LaFe2Si in C2/m by PET-OMat-S (machine-learned potential) → average volume per atom 18.5 Å^3/atom